DFT results

With HSE06, we obtain for the oxygen vacancy after addition of 2 F in the near-interface region of Al2O3 (amorphous) on In2O3(001) (bixbyite) (5.2 Å into the amorphous Al2O3 from interface 1) (remark: one site in one model; a nearby site is lower; a lower state of another sort isn't counted; a lower structure may be missing; not checked against measurements) a binding energy (positive if bound) relative to 2 separate atoms of interstitial F 5.2 Å into the amorphous Al2O3 (Fermi level at the VBM of bixbyite In2O3) of 3.41 eV.